{"compound": "monoclinic HfO2", "system": "copper interstitial (Cu_i), μ_tot(q = +3) = 0 μB, μ_tot(q = +2) = 1 μB", "method": "HISS + one-dimensional multiphonon theory with HSE06 coupling", "remark": "the host also self-traps holes; the repulsion is overstated; such values missed their lab check badly, and real capture can be far faster", "hole trapping cross-section at room temperature, direct multiphonon mechanism, trap charge +2 before capture [cm²]": 6.2e-20}